First-principles data

Zr7N8 (Cmcm)
functional: DFT-r2SCAN
ΔHf: -1.84 eV per atom